Simulation summary

DFT-PBEsol run on monoclinic Sc6Te2Se (C2/m, no. 12) finished: volume = 22.0 A^3/atom